{"compound": "ScVFe", "space_group": "No. 74", "method": "r²SCAN", "magnetisation [T]": 0.020, "spin polarisation at Fermi level [%]": -14}
{"compound": "KCaCrO₄", "space_group": "No. 11", "method": "r2SCAN+U", "magnetisation [T]": 0.10}
{"compound": "Ba₆As₃Se", "space_group": "No. 14", "method": "r2SCAN+rVV10", "magnetisation [T]": 0.027, "spin polarisation at Fermi level [%]": 87}
{"compound": "Cs₄Sc₃NpSe₈", "space_group": "No. 166", "method": "r2SCAN+rVV10", "magnetisation [T]": 0.097}
{"compound": "Rb2CuFeSe4", "space_group": "Fddd", "method": "r2SCAN+rVV10", "magnetisation [T]": 0.16, "spin polarisation at Fermi level [%]": 100}
{"compound": "Na₂AgGdBr₆", "space_group": "No. 5", "method": "r2SCAN+rVV10", "magnetisation [T]": 0.28}
{"compound": "MgCoRuO₆", "space_group": "No. 163", "method": "r2SCAN+U", "magnetisation [T]": 0.13, "spin polarisation at Fermi level [%]": 100}
{"compound": "LiAg₄Cl₇", "space_group": "No. 8", "method": "r²SCAN", "magnetisation [T]": 0.045, "spin polarisation at Fermi level [%]": -64}
{"compound": "Ba₅Pd₂Sb", "space_group": "No. 140", "method": "r²SCAN", "magnetisation [T]": 0.016, "spin polarisation at Fermi level [%]": 0.0}
{"compound": "Y₅Au₂Te₂", "space_group": "No. 64", "method": "r2SCAN+rVV10", "magnetisation [T]": 0.040, "spin polarisation at Fermi level [%]": -33}
{"compound": "La₅Ga", "space_group": "No. 12", "method": "r²SCAN", "magnetisation [T]": 0.017, "spin polarisation at Fermi level [%]": -3}
{"compound": "EuRhGeH", "space_group": "No. 129", "method": "r²SCAN", "magnetisation [T]": 1.18, "spin polarisation at Fermi level [%]": 76}
{"compound": "La₂AuSn₂", "space_group": "No. 12", "method": "r²SCAN", "magnetisation [T]": 0.068, "spin polarisation at Fermi level [%]": -36}
{"compound": "Ni₉Pt₂Cu", "space_group": "No. 123", "method": "r²SCAN", "magnetisation [T]": 0.63, "spin polarisation at Fermi level [%]": -72}
{"compound": "VCoRhGa", "space_group": "No. 216", "method": "r²SCAN", "magnetisation [T]": 0.45, "spin polarisation at Fermi level [%]": 99}
{"compound": "Ba2PaO4", "space_group": "Pbam", "method": "r²SCAN", "magnetisation [T]": 0.089, "spin polarisation at Fermi level [%]": 100}